First-principles data

ωB97X-D3(BJ) gives the gas-phase protolysis SiH(N(CH3)2)3 + CH3SH → SiH(N(CH3)2)2(SCH3) + HN(CH3)2 a length of the new silicon–sulfur bond in the first reaction product of 2.13 angstrom, a Mayer bond order of the new Si-S bond in the first product of 1.13, a Hirshfeld stockholder charge on the first product's silicon atom of 0.36 e, a new H–N bond length in the second product of 1.01 angstrom and a H–N Mayer bond order in the second product (new bond) of 0.98.